Simulation summary

We ran r2SCAN meta-GGA on Sr5CaMg (P4/mmm) and found that its distance between the nearest strontium and magnesium atoms is 3.60 Å and its distance between the nearest strontium and calcium atoms is 4.13 Å.
We ran r2SCAN+rVV10 on HgIn2SnI4 (C2/m) and found that its distance between the nearest tin and iodine atoms is 3.15 Å and its distance between the nearest mercury and indium atoms is 3.24 Å.
When Zn3CoFe8O16 (P-4m2) is calculated with r2SCAN+U, the distance to the convex hull is 3 meV/atom and the ρ_calc is 5.27 g/cm3.
We ran r2SCAN meta-GGA on Hf2NbCo2 (No. 71) and found that its ρλ along the worst axis is 14.5 ×10⁻¹⁶ Ω m².
When Ba2MgZn (No. 225) is calculated with r2SCAN meta-GGA, the V/N is 38 Å³/atom.
We ran r2SCAN meta-GGA on RaMgF4 (No. 36) and found that its electron effective mass along b is 0.43 mₑ, its effective mass of electrons along the crystallographic a axis is 0.44 mₑ and its me*[001] is 0.45 mₑ.
We ran r2SCAN+U on Ca3MgMnO6 (No. 167) and found that its electron band mass is 4.70 mₑ.
When the 193Ir Mössbauer spectrum of Sr4IrCl3 (P2/c) is calculated with r2SCAN+rVV10, the Ir IS vs. Ir metal is 2.36 mm/s.
When Y6ScAl2 (C2/m) is calculated with r2SCAN meta-GGA, the distance between the nearest scandium and aluminum atoms is 2.96 Å and the distance between the nearest yttrium and aluminum atoms is 3.13 Å.
When Ti2Ta2Rh (No. 139) is calculated with r2SCAN meta-GGA, the magnitude of e²qQ/h at the Ta site is 1251 MHz, the highest NQR transition frequency for Ta is 268 MHz, the principal EFG component Vzz at the Rh site is -7.06 ×10²¹ V/m² and the rhodium electric field gradient (EFG) asymmetry parameter is 0.00.
When CsIOF4 (No. 62) is calculated with r2SCAN meta-GGA, the principal EFG component Vzz at the Cs site is 2.26 ×10²¹ V/m², the cesium electric field gradient (EFG) asymmetry parameter is 0.40, the magnitude of e²qQ/h at the Cs site is 0.188 MHz, the highest NQR transition frequency for Cs is 0.040 MHz, the principal EFG component Vzz at the I site is -86.7 ×10²¹ V/m² and the iodine electric field gradient (EFG) asymmetry parameter is 0.01.
We ran r2SCAN meta-GGA on YHfPd2 (No. 166) and found that its plasma energy ħω_p is 4.16 eV, its rms electron group velocity at EF is 4.48 ×10⁵ m/s, its ρ0λ product is 13.8 ×10⁻¹⁶ Ω m², its minimum plasma energy ħω_p is 3.36 eV, its plasma frequency along the direction where it is highest is 4.50 eV and its product of bulk resistivity and mean free path (ρ0λ) along the optimal axis is 12.1 ×10⁻¹⁶ Ω m².
When FeNiRhIr (No. 25) is calculated with r2SCAN meta-GGA, the ρλ along the worst axis is 12.7 ×10⁻¹⁶ Ω m².
When K3In2RhO6 (No. 12) is calculated with r2SCAN shifted to the HSE06 gap, the RI (λ = 589 nm, ⊥ ab plane) is 1.94, the real part of the refractive index for E ∥ a at 589 nm is 2.11 and the refractive index n along [010] at λ = 589 nm is 2.11.
When C6H24Cl6N3Sb (P-1) is calculated with r2SCAN meta-GGA, the r2SCAN band gap without spin-orbit coupling is 3.97 eV.
When Ti3CoIr2GaAl2 (No. 38) is calculated with r2SCAN meta-GGA, the number of electrons in occupied 4s states per Ga atom is 1.2, the mean energy of the filled gallium 4s states measured from the Fermi level is -7.05 eV, the number of electrons in occupied 4p states per Ga atom is 2.5, the mean energy of the filled gallium 4p states measured from the Fermi level is -3.28 eV, the number of electrons in occupied 3p states per Al atom is 2.4 and the mean energy of the filled aluminum 3p states measured from the Fermi level is -3.25 eV.
When TiNi4Ga3 (No. 123) is calculated with r2SCAN meta-GGA, the ρλ along the worst axis is 10.1 ×10⁻¹⁶ Ω m².
When V5MoAl2 (No. 139) is calculated with r2SCAN meta-GGA, the interband contribution to ε2 at 0.5 eV is 16, the interband contribution to ε2 at 0.75 eV is 30, the interband contribution to ε2 at 1 eV is 48, the interband contribution to ε2 at 1.25 eV is 50, the interband contribution to ε2 at 1.5 eV is 41 and the interband contribution to ε2 at 2 eV is 35.
When Ni8Al2Sb (No. 12) is calculated with r2SCAN meta-GGA, the real part of the dielectric function at 633 nm is -7.3 and the absorptive part ε2 of the complex permittivity for 633 nm light is 16.
We ran r2SCAN+U on Co2P5O16 (No. 13) and found that its elastic modulus c44 is 34.0 GPa, its elastic modulus c55 is 49.0 GPa, its elastic modulus c66 is 27.6 GPa, its elastic modulus c15 is -0.4 GPa, its elastic modulus c25 is -9.1 GPa and its elastic modulus c35 is -1.0 GPa.
We ran r2SCAN meta-GGA on Ca3Ag5 (P-62m) and found that its CIE 1976 lightness is 87, its colour parameter a* is 4, its b* value is 3 and its metric chroma C*ab is 5.
We ran r2SCAN meta-GGA on YNbC2 (Pnma) and found that its ⟨V_Bader⟩(Y) is 13.4 Å^3, its ⟨V_Bader⟩(Nb) is 12.1 Å^3 and its ⟨V_Bader⟩(C) is 15.1 Å^3.
We ran r2SCAN meta-GGA on Nb4ZnGaC2 (No. 187) and found that its interband contribution to ε2 at 3 eV is 16 and its interband contribution to ε2 at 5 eV is 9.6.
When KPu2Cl7 (No. 65) is calculated with r2SCAN+rVV10, the distance to the convex hull is 91 meV/atom, the atomisation energy per atom is 4.15 eV atom⁻¹, the ρ_calc is 4.02 g/cm3 and the formation energy with SOC is -2.380 eV atom⁻¹.
When La4CoBi (No. 12) is calculated with r2SCAN meta-GGA, the interband contribution to ε2 at 0.5 eV is 60, the interband contribution to ε2 at 0.75 eV is 50, the interband contribution to ε2 at 1 eV is 41, the interband contribution to ε2 at 1.25 eV is 29, the interband contribution to ε2 at 1.5 eV is 23 and the interband contribution to ε2 at 2 eV is 17.
When KFeTaS3 (P21/m) is calculated with r2SCAN meta-GGA, the DOS at the Fermi level (SOC included) is 0.04 per eV per atom and the E_coh (SOC) is 4.78 eV atom⁻¹.
We ran r2SCAN+rVV10 on RbTaH2Cl8 (P-1) and found that its mh* at 20° from [110] is 2.6 mₑ, its mh* at 25° from [1−10] is 6.5 mₑ and its mh* at 20° from [101] is 26 mₑ.
We ran r2SCAN meta-GGA on MgTaRu2 (No. 123) and found that its magnitude of e²qQ/h at the Ta site is 440 MHz, its highest NQR transition frequency for Ta is 94.4 MHz, its principal EFG component Vzz at the Ru site is -2.94 ×10²¹ V/m², its ruthenium electric field gradient (EFG) asymmetry parameter is 0.00, its magnitude of e²qQ/h at the Ru site is 32.6 MHz and its highest NQR transition frequency for Ru is 9.79 MHz.
When IrInH6 (No. 5) is calculated with r2SCAN+rVV10 shifted to the HSE06 gap, the long-wavelength index of refraction is 2.20, the high-frequency dielectric constant is 4.82, the refractive index at a wavelength of 589 nm is 2.27, the zero-frequency electronic birefringence Δn(0) is 0.292, the birefringence (λ = 589 nm) is 0.338 and the Vd is 22.
When Ru6CuP4 (P-6m2) is calculated with r2SCAN meta-GGA, the principal EFG component Vzz at the Cu site is 1.78 ×10²¹ V/m², the copper electric field gradient (EFG) asymmetry parameter is 0.00, the magnitude of e²qQ/h at the Cu site is 9.45 MHz and the highest NQR transition frequency for Cu is 4.72 MHz.
When BaMgPdSn2 (No. 129) is calculated with r2SCAN meta-GGA, the DOS at the Fermi level (SOC included) is 0.43 per eV per atom.
When La2Pt8As (Amm2) is calculated with r2SCAN meta-GGA, the real part of the dielectric function at 633 nm is -4.7 and the absorptive part ε2 of the complex permittivity for 633 nm light is 23.